{"compound": "tetragonal Cu2SnGaP4", "space_group": "I-4, tetragonal", "method": "GGA-PBEsol", "elastic constant C33 [GPa]": 104.3, "elastic constant C44 [GPa]": 23.89, "Poisson's ratio (Hill average)": 0.437}
{"compound": "MgYGaGe2", "space_group": "P3m1", "method": "GGA-PBEsol", "elastic constant C33 [GPa]": 110.2, "elastic constant C44 [GPa]": 46.36, "Drude plasma energy (mean over directions) [eV]": 2.349, "Drude plasma energy (in the basal plane) [eV]": 2.384, "resistivity times mean free path, ρλ (mean over directions) [10⁻¹⁶ Ω m²]": 49.17, "resistivity times mean free path, ρλ (in the basal plane) [10⁻¹⁶ Ω m²]": 47.66}
{"compound": "trigonal SrLaPt2P2", "space_group": "P-3m1, trigonal", "method": "HSE", "elastic constant C33 [GPa]": 141.0, "elastic constant C44 [GPa]": 40.51, "Poisson's ratio (Hill average)": 0.314, "longitudinal speed of sound in a polycrystal [km/s]": 4.307, "transverse speed of sound in a polycrystal [km/s]": 2.242, "elastic Debye temperature [K]": 268.8}
{"compound": "trigonal TiNb3C2P2", "space_group": "P3m1, trigonal", "method": "HSE", "elastic constant C33 [GPa]": 433.4, "elastic constant C44 [GPa]": 215.2, "Poisson's ratio (Hill average)": 0.222, "longitudinal speed of sound in a polycrystal [km/s]": 8.356, "transverse speed of sound in a polycrystal [km/s]": 4.996, "elastic Debye temperature [K]": 698.1}
{"compound": "Ba2AuO2I", "space_group": "R-3m", "method": "GGA-PBEsol", "elastic constant C33 [GPa]": 64.52, "elastic constant C44 [GPa]": 12.12, "Poisson's ratio (Hill average)": 0.355, "longitudinal speed of sound in a polycrystal [km/s]": 3.121, "transverse speed of sound in a polycrystal [km/s]": 1.478, "elastic Debye temperature [K]": 163.4}
{"compound": "tetragonal gallium vanadate (GaVO4)", "space_group": "I-4, tetragonal", "method": "GGA-PBEsol", "elastic constant C33 [GPa]": 36.39, "elastic constant C44 [GPa]": 3.03}
{"compound": "SrRh2P2", "space_group": "I4/mmm", "method": "GGA-PBEsol", "elastic constant C33 [GPa]": 98.27, "elastic constant C44 [GPa]": 26.77, "Poisson's ratio (Hill average)": 0.303, "longitudinal speed of sound in a polycrystal [km/s]": 4.821, "transverse speed of sound in a polycrystal [km/s]": 2.563, "elastic Debye temperature [K]": 326.3}
{"compound": "tetragonal Pd4Au3Al", "space_group": "I4/mmm, tetragonal", "method": "GGA-PBEsol", "elastic constant C33 [GPa]": 221.1, "elastic constant C44 [GPa]": 90.51, "Poisson's ratio (Hill average)": 0.377, "longitudinal speed of sound in a polycrystal [km/s]": 4.226, "transverse speed of sound in a polycrystal [km/s]": 1.878, "elastic Debye temperature [K]": 254.1}
{"compound": "LiAgSO4", "space_group": "I-4", "method": "GGA-PBEsol", "elastic constant C33 [GPa]": 57.06, "elastic constant C44 [GPa]": 13.47, "Poisson's ratio (Hill average)": 0.387, "longitudinal speed of sound in a polycrystal [km/s]": 4.177, "transverse speed of sound in a polycrystal [km/s]": 1.793, "elastic Debye temperature [K]": 251.2}
{"compound": "tetragonal LiPtH", "space_group": "P4/mmm, tetragonal", "method": "HSE", "elastic constant C33 [GPa]": 113.2, "elastic constant C44 [GPa]": 30.23, "Poisson's ratio (Hill average)": 0.288, "longitudinal speed of sound in a polycrystal [km/s]": 4.059, "transverse speed of sound in a polycrystal [km/s]": 2.215, "elastic Debye temperature [K]": 339.8}
{"compound": "tetragonal SrCdZn", "space_group": "P4/nmm, tetragonal", "method": "GGA-PBEsol", "elastic constant C33 [GPa]": 50.21, "elastic constant C44 [GPa]": 22.23, "Poisson's ratio (Hill average)": 0.294, "longitudinal speed of sound in a polycrystal [km/s]": 3.255, "transverse speed of sound in a polycrystal [km/s]": 1.758, "elastic Debye temperature [K]": 196.5}
{"compound": "VNbC2", "space_group": "I41/amd", "method": "GGA-PBEsol", "elastic constant C33 [GPa]": 689.4, "elastic constant C44 [GPa]": 173.9, "Poisson's ratio (Hill average)": 0.230, "longitudinal speed of sound in a polycrystal [km/s]": 9.237, "transverse speed of sound in a polycrystal [km/s]": 5.472, "elastic Debye temperature [K]": 838.2}